Calculated properties

crystal; space group; system; method; remark; E_form [eV]
IrO12Sc6; R-3, #148; V_{Sc}^{0}, 38-site supercell, all Δμ = 0 relative to the elemental phases; PET-OMat-S (machine-learned potential); -; 11.56
I6K2LaRb; R3, #146; La_{K}^{0} (site 2 of 2), 30-site supercell, all Δμ = 0 relative to the elemental phases; MS1; doubtful: it includes the strain energy of another functional's geometry; 1.72
Ta3MoSi2; Fmm2; neutral Si-on-Mo antisite, 36-atom cell, from the pure elements; DFT-PBEsol; -; 1.45
Co8Sc3Zr; R3m, #160; V_{Co}^{0} (site 2 of 4), 36-site supercell, all Δμ = 0 relative to the elemental phases; AM05; doubtful: it includes the strain energy of another functional's geometry; 2.25
MgPt5Ag2; C2/m; neutral O interstitial, 32-atom cell, from the pure elements; DFT-PBEsol; -; 1.08
Rb2LaBiSe4; P2/m; neutral Rb vacancy (site 2 of 2), 32-atom cell, from the pure elements; DFT (LDA); doubtful: it includes the strain energy of another functional's geometry; 3.64
CoFeNiO4; Imma, #74; V_{Ni}^{0}, 28-site supercell, all Δμ = 0 relative to the elemental phases; r2SCAN+rVV10; doubtful: it includes the strain energy of another functional's geometry; 2.79
Cd3ZnS2Se2; Cmm2; neutral Zn-on-Cd antisite (site 1 of 2), 32-atom cell, from the pure elements; AM05; -; -0.18
As4Ba3P2Sr3; P-62m, #189; As_{P}^{0}, 36-site supercell, all Δμ = 0 relative to the elemental phases; r2SCAN+D4+SOC; doubtful: it includes the strain energy of another functional's geometry; -0.13
Ga2LaSc; Fm-3m, #225; H_{i}^{0}, 32-site supercell, all Δμ = 0 relative to the elemental phases; DFT-PBEsol; doubtful; -0.05
Tl2InBiBr6; R3; neutral Br interstitial, 30-atom cell, from the pure elements; DFT-PBEsol; -; -0.43
Cr2O9Sr3Ti; P3m1, #156; V_{Sr}^{0} (site 1 of 2), 45-site supercell, all Δμ = 0 relative to the elemental phases; DFT-PBEsol; -; 6.59